First-principles data

| Crystal | Symmetry | Theory | Result |
|---|---|---|---|
| MoW2Te2S4 | P3m1 | r2SCAN+rVV10 | DOS(E_F) (with SOC) 0.04 per eV per atom |
| Ta3CrCa3N8 | R-3m | r2SCAN shifted to the HSE06 gap | theoretical energy difference ΔE (absorption onset minus band gap) 0.00 eV; direct optical absorption onset E_onset at 10 μm⁻¹ 1.66 eV; direct absorption coefficient at 589 nm 13 per μm; ideal solar cell efficiency η (thickness L = 0.5 μm, direct absorption) 33.0 % |
| Al2PdCo | P4/mmm | r²SCAN | PDOS(E_F) of cobalt 3d orbitals per eV per atom of Co 0.34; PDOS(E_F) of palladium 4d orbitals per eV per atom of Pd 0.18; PDOS(E_F) of aluminum 3p orbitals per eV per atom of Al 0.19 |
| Sr4SbAsN | Cmcm | r2SCAN+rVV10 | ρλ product along the least favorable axis 74.7 ×10⁻¹⁶ Ω m²; spin polarisation of the current -29 % |
| RhYF6 | R-3 | r²SCAN | ΔH_f -3.08 eV atom⁻¹ |
| Nb2Pt9Zn | P4/mmm | r²SCAN | PDOS(E_F) of niobium 4d orbitals per eV per atom of Nb 0.45; PDOS(E_F) of platinum 5d orbitals per eV per atom of Pt 0.15; PDOS(E_F) of zinc 3d orbitals per eV per atom of Zn 0.001 |
| Na2SbSO4F3 | Cmce | r²SCAN | mean Bader atomic volume of sodium 8.6 Å³; mean Bader atomic volume of antimony 17.8 Å³; mean Bader atomic volume of sulfur 3.5 Å³; mean Bader atomic volume of oxygen 15.8 Å³; mean Bader atomic volume of fluorine 15.6 Å³ |
| Zn11PdHf | C2/m | r²SCAN | bare plasma frequency ω_pl 5.10 eV; rms Fermi velocity ⟨v_F²⟩^(1/2) 7.74 ×10⁵ m/s; interconnect figure of merit ρλ 15.4 ×10⁻¹⁶ Ω m²; min. plasma freq. 4.56 eV; highest plasma frequency ω_p in any direction 5.96 eV; product of resistivity and electron mean free path along the most favourable axis 12.0 ×10⁻¹⁶ Ω m² |
| Li2AsHS4 | Pmn2_1 | r²SCAN | m*_h,b 1.0 m₀; effective hole mass parallel to a 1.4 m₀; c-axis hole mass m_h,c 3.3 m₀ |
| GaZrSc2 | P4/mmm | r²SCAN | DOS at the Fermi level 0.84 per eV per atom |
| ThLiRbCl6 | P-31c | r2SCAN+rVV10 shifted to the HSE06 gap | n(E ⊥ c) at 589 nm 1.66; n_c(589 nm) 1.64 |
| NbGdBa2O6 | Fm-3m | r²SCAN | K_0 145 GPa |